Simulation summary

formula & space group & system & functional & remark & result \\
\hline
Ca2BiSb2 & Immm & - & PBEsol & without LO-TO splitting & highest phonon wavenumber at q = 0 (without LO–TO splitting) 186 cm-1 \\
Sc$_2$TiZn$_3$ & #65 & - & PBEsol+SOC & - & DOS within ~0.2 eV of E$_F$ 0.948 states/eV per atom; max. atomic spin moment m$_s$ 0.487 Bohr magnetons; max. abs. orbital moment on a single atom 0.010 Bohr magnetons \\
Hf3TiCN3 & Pmm2 & - & HISS & - & theoretical band gap 0.00 eV \\
BeCd$_2$ZnTe$_4$ & #82 & - & PET-MAD-S 1.6 (machine-learned potential) & - & heat of formation -0.56 eV per atom \\
CuBiS$_2$ & #122 & - & PBEsol & without LO-TO splitting & highest phonon wavenumber at q = 0 (without LO–TO splitting) 286 cm-1 \\
IrAl$_7$ & #65 & - & BEEF-vdW & - & average volume per atom 15.3 Å^3/atom \\
Ba$_2$AlAsO$_6$ & #225 & - & PBEsol & doubtful & static ε$_r$ 25.1 \\
TiRuCN & R-3m & - & N12 & doubtful: it includes the strain energy of another functional's geometry & heat of formation -0.16 eV per atom \\
ε-Cu3Sn & Pmmn & +1.6% biaxial strain in the (001) plane, other dimensions held & SevenNet-l3i5 (machine-learned potential) & without LO-TO splitting & highest phonon wavenumber at q = 0 (without LO–TO splitting) 192 cm-1 \\
AlTe & R-3m & +0.75% biaxial strain in the (0001) plane & HSE06+D3(BJ) & - & theoretical direct band gap 2.034 eV \\
SnBr$_2$I$_2$ & #15 & at 3 GPa & HSE06+D3(BJ) & without LO-TO splitting & highest phonon wavenumber at q = 0 (without LO–TO splitting) 276 cm-1 \\
AlBN$_2$ & #26 & at 4 GPa & LDA & - & average volume per atom 7.8 Å^3/atom \\